DFT (PBEsol) gives Si substituting for C in trigonal Hf₃AlCN [P3̄m1] (on 1 of 8 sublattice sites) a substitution energy E_sub of 3.5 eV.